Task: estimate the HSE06@PBE result for a sheet of Si2AsP (+1% biaxial strain in its plane) (remark: doubtful).
Answer: electron affinity 3.62 eV

Task: estimate the PBEsol0 result for a 2D form of B1 P1.
Answer: electron affinity 3.86 eV

Task: estimate the DFT (PBEsol) result for a 2D form of ordered InSe0.5S0.5 (biaxial in-plane strain ε = +1.2%) (remark: doubtful).
Answer: electron affinity 4.66 eV

Q: What does DFT-LDA give for a 2D form of B1 C1 O1 Sc1 (remark: doubtful)?
A: The electron affinity is 4.76 eV.

Q: What does WC give for a sheet of Zn2NI (remark: doubtful)?
A: The electron affinity is 3.97 eV.

Q: What does PW91 give for a 2D form of Hf1 S1 Se1?
A: The electron affinity is 5.00 eV.

Q: What does r2SCAN meta-GGA give for a sheet of SnPtSSe3 (remark: doubtful)?
A: The electron affinity is 4.69 eV.

Q: What does revPBE give for a 2D form of ordered In0.5Ga0.5S0.5Se0.5 (remark: doubtful)?
A: The electron affinity is 4.05 eV.

Q: What does PW91 give for a 2D form of ordered W0.5Mo0.5O3 (uniaxial strain ε_xx = -2.4%, x ∥ shortest lattice vector) (remark: doubtful)?
A: The electron affinity is 6.83 eV.

Q: What does HSE06 hybrid DFT give for a 2D form of Bi1 I3?
A: The electron affinity is 3.91 eV.

Task: estimate the DFT (PBEsol) result for a sheet of ZnGeCl6 (on the lattice of CdGeCl6).
Answer: electron affinity 5.22 eV

Task: estimate the DFT (PBEsol) result for a sheet of Al2SeS (+1.5% biaxial strain in its plane).
Answer: electron affinity 4.10 eV